SmGd$_{2}$AlN (P4/mmm) / LDA (VWN) / density of electronic states g(E) within roughly 0.2 eV on either side of the Fermi level 2.635 states/eV per atom / DOS spin polarization near E$_{F}$ 76.79 % / largest local spin magnetic moment μ$_{spin}$ 7.025 μ_B
TiGe (Cmmm), lattice fixed to that of TiSi / LDA / density of electronic states g(E) within roughly 0.2 eV on either side of the Fermi level 0.523 states/eV per atom
Fe$_{2}$CoGe (P4/mmm) / rVV10 / density of electronic states g(E) within roughly 0.2 eV on either side of the Fermi level 0.901 states/eV per atom / average v$_{F}$ 1.908 10⁵ m/s / DOS spin polarization near E$_{F}$ -63.17 % / shear modulus (VRH average) 38.68 GPa / aggregate Young's modulus Y (VRH) 108.3 GPa / C11 205.4 GPa
NbPt$_{6}$Ga (P4/mmm) / LDA / density of electronic states g(E) within roughly 0.2 eV on either side of the Fermi level 0.324 states/eV per atom
TaCoPtAl (F$\bar{4}$3m) / r2SCAN / density of electronic states g(E) within roughly 0.2 eV on either side of the Fermi level 0.654 states/eV per atom / average v$_{F}$ 3.313 10⁵ m/s / DOS spin polarization near E$_{F}$ -45.07 % / largest local spin magnetic moment μ$_{spin}$ 1.656 μ_B
VNi (P4/mmm), +1% [001] uniaxial strain, lateral dimensions fixed / r2SCAN / density of electronic states g(E) within roughly 0.2 eV on either side of the Fermi level 0.871 states/eV per atom / average v$_{F}$ 3.760 10⁵ m/s / strain energy 1.240 meV/atom / uniaxial normal stress (compression negative) 3.658 GPa
GdCdGa (P63/mmc), on the lattice of GdZnGa / r2SCAN / density of electronic states g(E) within roughly 0.2 eV on either side of the Fermi level 0.428 states/eV per atom / DOS spin polarization near E$_{F}$ -0.67 % / largest local spin magnetic moment μ$_{spin}$ 6.912 μ_B
Ti$_{3}$HfC$_{4}$ (Cmmm), -3% biaxial strain parallel to (001) / HSE06 / density of electronic states g(E) within roughly 0.2 eV on either side of the Fermi level 0.097 states/eV per atom